* the reaction MoH2(Cp)* → MoH2* + (Cp)* on Mo(111): optB88-vdW//rev-vdW-DF2 (remark: this method puts whole depositions too far uphill) surface reaction energy ΔE, each adsorbate in its own cell -0.01 eV
* CH₂N* → CH₂* + N* on Ru(0001): RPBE//rev-vdW-DF2 (remark: not checked against measurements) surface reaction energy ΔE, each adsorbate in its own cell -0.30 eV